Simulation summary

MgYGe (space group I4/mmm), Sn_Ge, 1/10 substitution by r2SCAN -> density of states within about 0.4 eV of the Fermi level 0.317 states/eV per atom
CoPtPdNi (space group I-4m2), neutral V_Co, 32-atom supercell by r2SCAN -> density of states within about 0.4 eV of the Fermi level 0.851 states/eV per atom, spin polarisation near the Fermi level -62.56 %, net spin moment of the cell 28.33 μB, largest spin moment on one atom 2.212 μB
MgCdSSe (space group Cm), (010) surface, 6.3 Å thick by PBEsol -> surface energy 0.45 J/m²
gamma-TeO2 (space group P2_12_12_1), (100) surface, 8.6 Å thick by HSE06 -> surface energy 0.47 J/m²